According to LAK on r²SCAN geometries, a Zn atom (bonded to 4 O at 1.91 to 2.02 Å) in amorphous InGaZnO4 (cooled at 3 K/ps) (defect-free, quenched sample 4) (remark: such values missed their lab check; a learned potential made the glass) has a quadrupole coupling C_Q of ⁶⁷Zn of -18.1 MHz.